Computed values

With r2SCAN+rVV10, we obtain for the reaction MoCl4* → MoCl3* + Cl* (further dissociation; following MoCl5 → MoCl4* + Cl*; the grafted Mo is bonded to three Rh of the surface) on clean Rh(111) (lateral cell area of 0.99 nm²) (remark: r2SCAN+rVV10's magnetism here may be an artefact) a Mo-Cl distance at the transition state (a bond that the reaction breaks) of 3.02 Å and a lower bound on the transition state's imaginary frequency of 94 cm-1.
With r2SCAN+rVV10, we obtain for the reaction MoCl5 → MoCl4* + Cl* (dissociative adsorption) on clean Cu(100) (lateral cell area of 1.01 nm²) (remark: the saddle may be that of another motion) a Mo-Cl distance at the transition state (a bond that the reaction breaks) of 3.57 Å and a lower bound on the transition state's imaginary frequency of 30 cm-1.